Crystal	Space group	System	Theory	Remark	Result
gaseous CoMe(CO)2⁻	-	anion of: dicarbonyl(methyl)cobalt	ωB97M-V//ωB97X-D3(BJ)	spin-contaminated	ground state multiplicity M 2
gaseous Zr(OMe)3	-	name: trimethoxozirconium	ωB97M-V//ωB97X-D3(BJ)	-	zirconium 4d content of the orbital vacated by vertical electron removal 61 %; zirconium 5s content of the orbital vacated by vertical electron removal 35 %; hole-orbital RMS radius (vertical ionisation) 1.7 Å
COOH* → CO* + OH* on Si-terminated NiSi2(111)	-	-	harmonic transition-state theory on rev-vdW-DF2	this method missed its lab check on barriers	log₁₀ of the forward rate constant kf (s⁻¹) at 200 °C 6.1; log₁₀ of the forward rate constant kf (s⁻¹) at 300 °C 7.2; log₁₀ of the forward rate constant kf (s⁻¹) at 400 °C 8.0; log10(k_rev/s⁻¹) at 300 °C, per site at unit coverages 2.6
Fe (iron)	Im-3m	interstitial N diffusion, ferromagnetic phase, highest saddle-point configuration of the 3D diffusion pathway, 4 Fe in the first shell of N	RPBE	-	q_Bader(N) -1.11 e; Bader atomic volume of nitrogen 8.1 Å³; magnetic moment on the N atom 0.12 μ_B; change in total magnetic moment relative to the perfect crystal -0.9 μ_B
Al(CH3)Br adsorbed on Mo(111)	-	-	RPBE//rev-vdW-DF2	the same calculation in rev-vdW-DF2 missed its lab check	reaction energy to form it from solid aluminum and gaseous HBr, CH4 and H2 -2.34 eV
polar orthorhombic (Pca21) HfO2 with Dy on 6.25% of the cation sites and compensating vacancies on 1.56% of the O sites	-	stress-free, one quasi-random Hf30Dy2O63 cell	r2SCAN+rVV10	-	cell volume normalised by the number of cation sites 33.50 Å³; average anion off-centring along the polar direction, relative to the fluorite sites 0.274 Å
non-crystalline TiSi2O6	-	reaction Ti-O + H2O → Ti-OH + H-O of one molecule with one Ti-O bond, local environment of one typical 1.79 Å bond: 4 O around the attacked Ti, 1 Si and 1 Ti on the leaving O, whose remaining bond makes 165° with that bond	r2SCAN+rVV10	barely checked against measurements; a learned potential made the glass; other bonds change too; probably about 0.2 eV too low, to judge by coupled cluster on molecules; the search is unsure in glasses with a metal; the attacked bond doesn't fully break	barrier to reaction from the molecule's energetically most favourable state beside the bond 1.29 eV
GaN, layered hexagonal, buckling suppressed by constraint, cation-site dopants Mg (4.17%) and Nb (2.08%)	-	zero stress, one Ga45Mg2NbN48 special quasirandom structure (SQS)	DFT (LDA)	not checked against measurements	relative energy with respect to the wurtzite phase 425.3 meV per formula unit
Al(CH3)3 on Al/Sc-terminated Al3Sc(111) with 10.3 preadsorbed Sc atoms per nm²	-	simulation cell of 1.16 nm² in the surface plane	rev-vdW-DF2	the surface itself rearranges; the program warned about an electronic state	d(Al_ads–Sc_surf), shortest 2.76 Å; d(C_ads–Sc_surf), shortest 2.31 Å; r(Al–C) within the adsorbate 2.15 Å
bare TiN(100) versus amorphous SiO2 with 4.1 OH per nm²	-	initial uptake of (1-ethyl-1,4-cyclohexadiene)(ethylbenzene)ruthenium after the inhibitor bis(dimethylamino)dimethylsilane (100 Pa; a layer with a one-molecule gap in each cell wherever it stays), precursor pressure of 10 Pa	transition-state theory on r2SCAN+rVV10 (no better than guessing on published processes)	this method missed its lab check on sticking probabilities; first steps on ideal surfaces, not a film's selectivity; one patch of a glass that a learned potential made; the limits are for a further step that takes 1 s or no time; the reference surface relaxed to a lower form; the slab has a lower form; this approach missed its lab check on selectivity; uptake on SiO2 is rough; uptake on TiN(100) is rough	log₁₀ of uptake rate on TiN(100) over SiO2 (lower limit, 150 °C) 16.2; log₁₀ of uptake rate on TiN(100) over SiO2 (lower limit, 250 °C) 13.4; log₁₀ of uptake rate on TiN(100) over SiO2 (lower limit, 350 °C) 6.8; upper limit of the common logarithm of the ratio of the uptake rate on the (100) surface of TiN to that on SiO2 at 150 °C 19.9; upper limit of the common logarithm of the ratio of the uptake rate on the (100) surface of TiN to that on SiO2 at 250 °C 19.1; upper limit of the common logarithm of the ratio of the uptake rate on the (100) surface of TiN to that on SiO2 at 350 °C 13.9
beta-silicon nitride	-	Mg_Si–P_Si pair, charge -1, atom: N with 1 P at 1.57 Å, 1 Si at 1.70 Å and 1 Mg at 1.98 Å, 1.6 Å from the defect	HSE06 ΔSCF on r2SCAN geometries	such values missed their lab check	N 1s BE shift referenced to the same crystallographic site in the pristine host -0.95 eV; N 1s BE shift referenced to the mean over N sites in the pristine host -0.85 eV
cubic diamond (carbon)	-	Te_C, defect charge -1, spin moment 1 μB, off-site Te configuration, n_def = 1×10²⁰ cm⁻³, scattering by free carriers excluded	HSE06 (partly with r2SCAN force constants) + T-matrix and Boltzmann transport	the same calculation in r2SCAN missed its lab check on dopants that give free carriers; leaves out scattering by the defect's spin or reorientation; from a small supercell, whose images affect the defect strongly	mean phonon scattering rate at 4 THz due solely to defect-induced IFC changes 0.44 ns⁻¹; mean phonon scattering rate at 6 THz due solely to defect-induced IFC changes 2.6 ns⁻¹; mean phonon scattering rate at 8 THz due solely to defect-induced IFC changes 11 ns⁻¹; mean phonon scattering rate at 12 THz due solely to defect-induced IFC changes 190 ns⁻¹; mean phonon scattering rate at 16 THz due solely to defect-induced IFC changes 170 ns⁻¹; mean phonon scattering rate at 24 THz due solely to defect-induced IFC changes 180 ns⁻¹
1L MoS2, chlorine-for-sulfur substitution, 2.9 atoms/nm²	-	removal of one surface atom as SCl2(g), lateral cell area of 1.40 nm²	HSE06//r2SCAN+rVV10	not checked against measurements; an upper bound	lowest removal energy found among the sites, with any ligands supplied by the surface 5.65 eV
gaseous Hf(OMe)4	-	name: tetramethoxohafnium	B2GP-PLYP-D3(BJ)//ωB97X-D3(BJ)	not checked against measurements; the ion is at best metastable	adiabatic EA -0.82 eV; vertical electron detachment energy of the anion 1.02 eV
a 4-atom Sb cluster on bare GaN(10-10)	-	unreacted with the surface	rev-vdW-DF2	the same calculation in r2SCAN+rVV10 missed its lab check	energy of the heaped or upright form less the flat-lying form 0.98 eV
Si0.5Ge0.5(100)-(2×1) with the single dangling bond of every dimer atom passivated by H	-	band of the Ge-H stretch of GeH bonded to three Si (mixed with the Ge-H stretch of GeH bonded to Ge and two Si; one mode per cell), lateral cell size 1.2 nm²	DFT-PBEsol	not checked against measurements; one random arrangement of the alloy; rough, from few k-points	per-cell infrared absorption intensity summed over x and y in the surface plane 34 km/mol
reaction 1/2 [IrCl3]2(g) + 1/2 SiH4(g) → Ir(s) + 1/2 SiHCl3(g) + 3/2 HCl(g)	-	-	ωB97M-V with measured sublimation enthalpies	this method missed its lab check	ΔHr at 298 K -3.72 eV
atomic Cl adsorbed on Mo/N-terminated β-Mo2N(001)	-	-	rev-vdW-DF2	-	d(Cl_ads–Mo_surf), shortest 2.55 Å
wurtzite-structure Al0.67Sc0.33N with 8.33% of its cation sites occupied by Y	-	(0001) film, -1% biaxial strain, one Al28Sc16Y4N48 SQS	r2SCAN+rVV10	-	effective coordination of Al atoms 4.0; mean interatomic distance from Al to its bonded neighbors 1.909 Å; effective coordination of Sc atoms 4.0; mean interatomic distance from Sc to its bonded neighbors 2.079 Å; effective coordination of Y atoms 4.1; mean interatomic distance from Y to its bonded neighbors 2.206 Å
amorphous 3:2:1 indium-gallium-zinc oxide	-	O atom (bonded to 2 In and 2 Ga at 1.83 to 2.57 Å), no defects, quench #2	r2SCAN with semicore states	such values missed their lab check; a learned potential made the glass; the sign means little, as η is near 1	C_Q (e²qQ/h) of ¹⁷O -2.86 MHz
amorphous In-Ga-Zn oxide (In:Ga:Zn = 2:1:1)	-	O atom (bonded to 2 In and 1 Zn; to 3 In and 1 Zn without the defect; 3.14 Å from the defect) at an O vacancy (charge 0; the missing O was bonded to 3 In and 1 Zn; nearest metals Zn at 1.8 Å, In at 1.9 Å, In at 2.1 Å, In at 2.2 Å and In at 3.6 Å)	DFT-r2SCAN	not checked against measurements; a learned potential made the glass; includes a lasting rearrangement of the glass; with the core hole its sign may differ	O 1s binding energy shift without final-state effects, relative to the O average in the defect-free film -0.22 eV; initial-state contribution to the O 1s binding energy shift, referenced to the same atom with no defect present -0.16 eV
pair of neutral Cd and Xe atoms in vacuum	-	lowest-lying state found, measured from the free-atom dissociation limit	scalar-relativistic LDA	not checked against measurements	interatomic potential energy U(r) at r = 0.35 Å 9428.9 eV; interatomic potential energy U(r) at r = 0.4 Å 6576.2 eV; interatomic potential energy U(r) at r = 0.45 Å 4767.1 eV; interatomic potential energy U(r) at r = 0.5 Å 3531.2 eV; interatomic potential energy U(r) at r = 0.6 Å 1994.8 eV; interatomic potential energy U(r) at r = 0.7 Å 1166.7 eV
B2 ScRu	-	-	r2SCAN + SOC + Boltzmann transport	the same calculation in r2SCAN missed its lab check	ρph(295 K) 7.09 μΩ-cm; ρph(373 K) 9.18 μΩ-cm; ρph(673 K) 16.8 μΩ-cm
gaseous CrBr⁻	-	septet, anion of: chromium monobromide	PBE0-D3(BJ)//ωB97X-D3(BJ)	the quintet is spin-contaminated, so the true gap may differ much; a ground state's spin is unsure	E_elec(S=2) − E_elec(S=3) 0.34 eV
Rh5 Y1	P6/mmm	structure optimized with r2SCAN	r2SCAN + SOC + Boltzmann transport with a constant relaxation time	the same calculation in r2SCAN missed its lab check on Hall coefficients for a constant mean free path	ordinary Hall coefficient R0 at 295 K in a weak field parallel to a (negative for electron-like carriers) 0.955 ×10⁻¹⁰ m³/C; low-field ordinary Hall coefficient RH at 295 K for B ∥ c 0.958 ×10⁻¹⁰ m³/C; 295 K ordinary Hall coeff. (low field, avg. over directions, − for electrons, + for holes) 0.956 ×10⁻¹⁰ m³/C
InGaZnO4 (IGZO)	P2/m	P_O, cation-ordered structure, O site coordinated by 2 Ga + 2 Zn (mean distance 2.03 Å), total magnetic moment 1 μB for q = +2 and 0 μB for q = +1	DFT-HSE06	one charge is never the lowest (negative U); such values missed their lab check	photoluminescence linewidth at 0 K for recombination of a conduction-band electron with the defect in charge state +2 0.46 eV
gas-phase dissociative ionization e⁻ + iPrCpH → C5H5 (SMILES [C]1=CC=CC1) + iPr⁺ + 2 e⁻	-	parent molecule: 1-isopropylcyclopentadiene	ωB97M-V//ωB97X-D3(BJ)	-	thermodynamic threshold (T = 0 K) 11.71 eV
gaseous AlCl2(NHtBu)	-	name: (tert-butylamido)dichloroaluminium	B2GP-PLYP-D3(BJ)//ωB97X-D3(BJ)	not checked against measurements	IE_ad 8.66 eV; adiabatic EA 0.65 eV; vertical electron detachment energy of the anion 1.97 eV
W(110) surface reaction Cp → cyclo[CCHCHCHCH] + H (all species adsorbed)	-	-	optB88-vdW//rev-vdW-DF2	the same calculation in rev-vdW-DF2 missed its lab check	activation barrier relative to the adsorbed reactant 0.95 eV
bare Ru(0001)	-	reaction RuO4 → RuO3* + O* at a full inhibitor layer of trimethoxy(propyl)silane (bound by Si(nPr)(OMe)3 → SiC6H15O3* + ½ H2; 1.9 per nm²), less one molecule per cell,, 1.57 nm² cell	r2SCAN+rVV10	not checked against measurements; an unconfirmed saddle	apparent barrier (transition state vs. separated reactants) -5.77 eV; transition-state destabilization by the inhibitor (positive if raised), inhibited minus uninhibited surface at their respective best sites -0.50 eV
densified amorphous SiO2	-	one Kr atom, at one cell's lowest site, centred 2.77 Å from the nearest atom of the undisturbed glass, closest contact Kr to O 2.93 Å, at rest	r2SCAN+rVV10	the glass is a bond-switching model	Bader effective charge of krypton 0.02 e; greatest distance moved by any atom of the glass 0.19 Å; host strain energy 0.12 eV
monoclinic zirconium dioxide	P21/c	S_O, O site surrounded by 3 Zr atoms averaging 2.09 Å away, m_tot(q = +1) = 1 μB, m_tot(q = 0) = 0 μB	DD-r2SCAN + one-dimensional multiphonon theory with HSE06 coupling	it has rearranged away from the named sites; one charge is never the lowest (negative U); from an extrapolated curve; other routes probably dominate; depends on where the coupling is taken; such values missed their lab check badly, and real capture can be far faster	electron capture cross-section σn at room temperature via direct multiphonon emission, defect charge q = +1 before capture 1.9e-23 cm²